DFT results

## PtBiSb (space group P213), (001) surface, 13.2 Å film
GAM results
near-Fermi-level density of states (DOS, window half-width ≈ 0.2 eV): 0.381 states/eV per atom

## Sc3NiZn2 (space group P2/m)
PBEsol results
V/N: 17.0 Å³ per atom

## Au3Cu4InSn8 (space group P3m1), neutral Cu vacancy (site 2 of 4), 48-atom cell
AM05 results
near-Fermi-level density of states (DOS, window half-width ≈ 0.4 eV): 0.418 states/eV per atom

## BiSb2GaTe6 (space group P1), sheet, 1-layer
rVV10 results
E_vac − E_VBM: 5.25 eV

## Fe6PtPdNi4 (space group P4mm)
WC results
near-Fermi-level density of states (DOS, window half-width ≈ 0.4 eV): 0.812 states/eV per atom
spin polarization near the Fermi level: -40.94 %
largest local spin magnetic moment μ_spin: 2.723 Bohr magnetons

## Ti2NAs(11-20) surface (space group R3m), slab thickness = 4.7 Å
r²SCAN results
remark: doubtful: the gap is so narrow that the bands may be crossed or inverted
calculated energy band gap: 0.02 eV

## A15 trimolybdenum silicide (space group Pm-3n), substitutional Cd on the Si site (Cd_Si), 12.5% Cd-doped
optB88-vdW results
near-Fermi-level density of states (DOS, window half-width ≈ 0.4 eV): 0.500 states/eV per atom

## HfTi2N3 (space group P4/nmm), neutral N vacancy (V_N) (next to 1 Hf and 5 Ti), 48 atoms per supercell, pure elements as reference
r²SCAN results
defect formation enthalpy ΔHf: 3.21 eV

## MoRh4Pt4 (space group I4/mmm), (100) surface, 8.2 Å film
HSE06 results
remark: doubtful: it includes the strain energy of another functional's geometry
specific surface energy: 2.57 J/m²

## ordered TiIn0.5Ga0.5(110) surface (space group P4/mmm), slab thickness = 8.1 Å
HSE06 results
near-Fermi-level density of states (DOS, window half-width ≈ 0.2 eV): 0.657 states/eV per atom

## Pb2HgO2Cl2(110) surface (space group C2/m), slab thickness = 11.0 Å
PBEsol results
E_vac − E_VBM: 6.10 eV

## SiWO5 (space group C2/c)
HISS results
calculated maximum bandgap in the neighbourhood of the Fermi energy: 4.513 eV
calculated electronic gap between occupied and empty levels: 4.513 eV

## MgPb7Se7S (space group Cm)
PBEsol results
hole effective mass (harmonic mean over directions): 0.236 m_e
mixing energy relative to MgPb7Se8 and MgPb7S8 in the C2/m structure: 2.875 meV per atom

## Nb7Mo (space group P4/mmm), neutral Nb vacancy (V_Nb) (site 1 of 4), supercell of 32 atoms
HSE06 results
near-Fermi-level density of states (DOS, window half-width ≈ 0.4 eV): 1.001 states/eV per atom

## Ta3Mo(010) surface (space group P2_1/m), slab thickness = 9.2 Å
HSE06 results
work function φ: 4.87 eV

## NiIn3(100) surface (space group P4_2/mnm), slab thickness = 16.9 Å
GAM results
remark: doubtful: it includes the strain energy of another functional's geometry
specific surface energy: 0.54 J/m²